With r2SCAN, we obtain for AgZnAl$_2$ (P2/m, No. 10) an energy width ΔE of the hyperbolic window of 0.00 eV and a ⟨ε$_2$^inter⟩ (800–2500 nm) of 47.
Calculations on Li4PtRuO6 (C2) with r²SCAN shifted to the HSE06 gap yield a calculated offset of the absorption onset above the band gap of 0.10 eV, a photon energy at which the direct absorption coefficient reaches 10 μm⁻¹ of 2.22 eV, a direct optical absorption coefficient α at λ = 589 nm of 3.2 per μm and an ideal solar cell efficiency for a 0.5 μm thick absorber with direct absorption only of 13.6 %.
With r2SCAN, we obtain for InWO$_4$F (C2/m, No. 12) an average Bader charge of In of 2.16 e, an average Bader charge of W of 3.01 e, an average Bader charge of O of -1.11 e and an average Bader charge of F of -0.75 e.
Calculations on Cs2Na2P2Se6 (C2/m) with r²SCAN+rVV10 yield a volume per atom of 32.8 A^3/atom.